Calculated properties

derived from AMSET without the carriers' screening of phonons (r2SCAN's bands fitted to HSE06's, with spin-orbit coupling), and from the phonons' Boltzmann equation (r2SCAN) predicts that CdCuAgSiSe4 [I-4, tetragonal] (temperature: 300) has a ZT_max (n-type, T = 600 K, κ_ph scaled from 300 K) of 0.459.

r2SCAN gives Au2HgGa2 [P63/mmc] a formation energy from the elements of -0.1 eV/atom.

r2SCAN predicts that Zr6C2N [P4_2/mnm, tetragonal] has a G of 94 GPa and a modulus of elasticity of 238 GPa.

r2SCAN+rVV10, for the best-conducting or the mean polarisation gives Li3H2 [R-3m, rhombohedral] a photon energy at which the interband ε_2 reaches 1 for the best-conducting or the mean polarization of 2.72 eV and a lowest plasmon energy ħω_p (highest-conductivity or averaged polarization) of 2.09 eV.